Simulation summary

crystal & symmetry & theory & result \\
\hline
FeLa$_{2}$S$_{4}$ & P2$_{1}$/c, No. 14 & r²SCAN+rVV10 & E$_{hull}$ (compound itself excluded from the hull) 62 meV/atom \\
In$_{2}$Mg$_{2}$BaN$_{4}$ & C2/m, No. 12 & r2SCAN & enthalpy of formation -0.52 eV/atom \\
AgPdFe$_{2}$ & R$\bar{3}$m, No. 166 & r2SCAN & enthalpy of formation 0.01 eV/atom \\
Pd$_{4}$Nb$_{3}$C$_{3}$ & P4/nmm, No. 129 & r2SCAN & calculated density 9.54 g/cc; E$_{hull}$ (compound itself excluded from the hull) 97 meV/atom; atomization energy per atom 6.21 eV/atom; electronic density of states at the Fermi level N(E$_{F}$) 0.70 per eV per atom \\